Crystal & Space group & Case & Theory & Remark & Result \\
\hline
2H-WS$_2$ & - & Cr interstitial (Cr$_{\mathrm{i}}$) & HSE06 & a lower state may be missing; less sure for a partly filled d or f shell; a charge may not be stable; this method missed its lab check & transition level above valence band (+2/+1) 0.12 eV; transition level below conduction band (+2/+1) 1.47 eV \\
Pb interstitial in hydrogenated amorphous silicon carbonitride (a-SiCN:H, 39 at.% H) & - & mean over cells' lowest sites & PBEsol on r2SCAN geometries & not checked against measurements; the glass is a bond-switching model & transition level above valence band (+2/0) 0.88 eV \\
GeAsSe & Pnna, no. 52 & B interstitial (B$_{\mathrm{i}}$) & HSE06 & a charge may not be stable; a lower state may be missing; the guest may have taken a host atom's site; this method missed its lab check & transition level above valence band (+3/+1) 0.14 eV; transition level below conduction band (+3/+1) 2.17 eV \\
Si$_2$N$_2$O & Cmc2$_1$, no. 36 & Cu incorporated on the Si sublattice (Cu$_{\mathrm{Si}}$), in its lowest form at each charge & DD-r2SCAN & not checked against measurements & transition level above valence band (-1/-2) 3.34 eV; pressure coefficient of the transition level's height above the valence band (-1/-2) 36 meV/GPa; pressure coefficient of the transition level's depth below the conduction band (-1/-2) 27 meV/GPa \\